r2SCANh predicts that monoclinic Mg₂Zn₄Se₂S₃Te [Cm] (remark: doubtful: it includes the strain energy of another functional's geometry) has a mixing energy relative to Mg₂Zn₄Se₅Te and Mg₂Zn₄S₅Te in the Cm structure of -1.945 meV per atom.